Computed values

Compound, System, Theory, Remark, Result
H-capped Si(110) with H bonded 1:1 to the top-layer Si atoms, "surface Si atom (bonded to 4 Si, and to Ru of the adsorbate; 1.9 Å below the adsorbate-free surface's top heavy atom) beside reacted RuO4 (split into HO3Ru (with H from the slab, on Si) and O (on Si)), coverage 0.80 × 10¹⁴ cm⁻²", r²SCAN ΔSCF on r²SCAN+rVV10 geometries, "its lab check passed, but had no case like this; other products may be lower", binding energy E_b of the silicon 2p3/2 level with respect to the vacuum level of the surface without adsorbates (calibrated to one measured line) 104.12 eV; Si 2p3/2 BE shift from the substrate signal 0.23 eV; Si 2p3/2 initial-state shift vs. the substrate line 0.41 eV; final-state term of ΔE_B(Si 2p3/2) relative to the substrate peak -0.18 eV
"bare Si0.5Ge0.5(100), with buckled dimers (p(2×2))", "surface Si atom (bonded to 2 Si and Ge, and to Cl of the adsorbate; 0.7 Å below the adsorbate-free surface's top heavy atom) beside reacted AlMe2Cl (split into CH3AlCl (on Ge and Si) and CH3 (on Si)), coverage 0.82 per nm²", PBEsol ΔSCF on r²SCAN+rVV10 geometries, "its lab check passed, but had no case like this; one random arrangement of the alloy; other products may be lower", binding energy E_b of the silicon 2p3/2 level with respect to the vacuum level of the surface without adsorbates (calibrated to one measured line) 104.97 eV; Si 2p3/2 BE shift from the substrate signal 0.68 eV
adsorbate-free β-Si3N4(0001), "surface Si atom (bonded to 3 N, and to I of the adsorbate; 0.3 Å below the adsorbate-free surface's top heavy atom) beside reacted SiH2I2 (split into H2ISi (on N and Si) and I (on Si)), coverage 0.67 × 10¹⁴ cm⁻²", PBEsol ΔSCF on r²SCAN+rVV10 geometries, "its lab check passed, but had no case like this; the surface is metastable, as it has a lower form; other products may be lower", binding energy E_b of the silicon 2p3/2 level with respect to the vacuum level of the surface without adsorbates (calibrated to one measured line) 106.96 eV; Si 2p3/2 BE shift from the substrate signal 0.24 eV
bare (001) surface of C54-TiSi2, "surface Si atom (bonded to 2 Si and 4 Ti, and to Si of the adsorbate; 0.1 Å below the adsorbate-free surface's top heavy atom; one of 2 alike) beside reacted SiI4 (split into Si (on Si and Ti) and 4 × I (on Ti)), coverage 0.64 × 10¹⁴ cm⁻²", PBEsol ΔSCF on r²SCAN+rVV10 geometries, "its lab check passed, but had no case like this; the thin slab distorts; the surface is metastable, as it has a lower form; other products may be lower", "E_B(Si 2p3/2) (E_F = 0, calibrated to one experimental line) 99.25 eV; Si 2p3/2 BE shift from the substrate signal 0.10 eV"
low-cristobalite SiO2 (101) facet carrying trimethylsilyloxy groups at 2.4/nm² and OH at 2.4/nm², "surface Si atom (bonded to O and 2 C, and to O of the adsorbate; 1.2 Å below the adsorbate-free surface's top heavy atom) beside reacted trifluoroacetylacetone (enol) (turned into C6H8F3O2 (with CH3 from the slab, on Si)), coverage 0.61 × 10¹⁴ cm⁻²", PBEsol ΔSCF on r²SCAN+rVV10 geometries, "its lab check passed, but had no case like this; one of several forms of this termination; other products may be lower", binding energy E_b of the silicon 2p3/2 level with respect to the vacuum level of the surface without adsorbates (calibrated to one measured line) 106.35 eV; Si 2p3/2 BE shift from the substrate signal -1.24 eV
bare 4H-SiC(11-20), "Si atom (in C4H12NSi; bonded to 2 C and N, and to C of the surface) of reacted SiMe3(NMe2) (split into C4H12NSi (on C and Si) and CH3 (on Si)), coverage 0.93 per nm²", r²SCAN ΔSCF on r²SCAN+rVV10 geometries, "its lab check passed, but had no case like this; other products may be lower", binding energy E_b of the silicon 2p3/2 level with respect to the vacuum level of the surface without adsorbates (calibrated to one measured line) 106.82 eV; Si 2p3/2 BE shift from the substrate signal 1.28 eV; Si 2p3/2 initial-state shift vs. the substrate line 0.72 eV; final-state term of ΔE_B(Si 2p3/2) relative to the substrate peak 0.56 eV